First-principles data

| Formula | Method | Density of electronic states g(E) within roughly 0.2 eV on either side of the Fermi level [states/eV per atom] | Fermi velocity averaged over the Fermi surface [10⁵ m/s] |
|---|---|---|---|
| full-Heusler Pd2LiGe | DFT-LDA | 0.436 | 7.246 |